- Co2MnMg [R-3m]: DFT-HSE06 (remark: doubtful) E_f 0.0 eV per atom
- GaAl2Cr6B6 [C2/m]: SevenNet-0 (machine-learned potential) E_f -0.5 eV per atom
- In3CuRh [I4mm]: PET-OMat-S (machine-learned potential) E_f -0.1 eV per atom
- Cd6Zn2Se5Te3 [P3m1]: GAM E_f -0.4 eV per atom
- CuNbS3 [P21/m]: DFT (LDA) (remark: doubtful: it includes the strain energy of another functional's geometry) E_f -0.8 eV per atom
- C2H10N2OS3W [P2_1/c]: DFT (LDA) (remark: doubtful: it includes the strain energy of another functional's geometry) E_f -0.6 eV per atom
- Dy3Ag3Si2Ge [P-62m]: MACE-MPA-0 (machine-learned potential) E_f -0.6 eV per atom
- Ni3Ru2CoSi6 [P4mm]: vdW-DF2 E_f -0.1 eV per atom
- Ta2CuCo3Ni2 [Cmmm]: DFT-r2SCAN E_f -0.1 eV per atom
- Hf4Si2CN [P-3m1]: revTPSS E_f -1.1 eV per atom
- PdCuCo10 [P-6m2]: optB88-vdW (remark: doubtful: it includes the strain energy of another functional's geometry) E_f 0.1 eV per atom
- RuNaS2 [P-3m1]: RPA@r2SCAN E_f -0.8 eV per atom